At the r²SCAN+U level, a neutral molybdenum-site vacancy in orthorhombic ferric molybdate (Fe2Mo3O12) in Pbcn, orthorhombic shows a change in net magnetic moment per vacancy of 0.00 μ_B.
At the r²SCAN level, orthorhombic GaNb4B(111) in Cmcm, orthorhombic shows a surface energy of 2.28 J/m².
According to HSE, triclinic WTi3Bi6O18 in P1, triclinic has a theoretical direct gap Eg^dir of 3.75 eV and a bandgap calculated with spin–orbit coupling (SOC) of 3.51 eV.
According to r²SCAN, monoclinic VLi2O3 in C2/m, monoclinic has a V/N of 8.5 Å³ per atom.